DFT results

Formula & Space group & System & Method & Remark & E$_{form}$ [eV] \\
\hline
ordered Sn$_{0.25}$Ge$_{0.25}$Si$_{0.5}$O$_2$ & C2, no. 5 & neutral point defect Ge$_{\mathrm{Si}}$, 24-atom cell, from the pure elements & r2SCAN+rVV10 & - & 3.72 \\
indium monosulfide & R3m, no. 160 & neutral point defect V$_{\mathrm{S}}$ (site 1 of 2), 28-atom cell, S-rich & PET-OMat-S+D3(BJ) (machine-learned potential) & - & 2.45 \\
GaAlAs2 & P3m1 & neutral Al vacancy (site 2 of 3), 48-atom cell, from the pure elements & PBE & doubtful: it includes the strain energy of another functional's geometry & 3.43 \\
B1 lead(II) telluride & - & neutral point defect H$_{\mathrm{i}}$, 32-atom cell, Te-rich & SCAN & doubtful: it includes the strain energy of another functional's geometry & 1.66 \\
ordered Ge$_{2.5}$Si$_{0.5}$N$_4$ & F$\bar{4}$3m, no. 216 & neutral point defect V$_{\mathrm{N}}$ (next to 4 Ge), 28-atom cell, from the pure elements & PBE+D3(BJ) & doubtful: it includes the strain energy of another functional's geometry & 2.37 \\
ordered Hf$_{0.5}$Zr$_{0.5}$O$_2$ & P2$_1$/m, no. 11 & neutral point defect V$_{\mathrm{O}}$ (site 4 of 4), 24-atom cell, from the pure elements & PBEsol & - & 6.05 \\
Mn₂NH & No. 166 & v_N⁰ center, 28-atom simulation cell, with respect to the elemental phases & PET-OMat-S (machine-learned potential) & - & 0.37 \\
Zn2SeTe & R3m & neutral Zn vacancy (next to 1 Se and 3 Te), 28-atom cell, from the pure elements & SevenNet-l3i5+D3(BJ) (machine-learned potential) & - & 1.57 \\